Q: What does r2SCAN meta-GGA give for LiCu2S2 (space group I-42d)?
A: The width of the clear window above the lowest plasmon is 0.46 eV, the width of the hyperbolic range of photon energy is 0.00 eV, the chroma C* is 23, the lightness L* is 32, the redness a* is -23 and the yellowness b* is -6.

Q: What does r2SCAN+rVV10, from the optical spectrum give for BaLaZrTiN4 (space group P4mm)?
A: The plasma energy of the free electrons is 3.05 eV.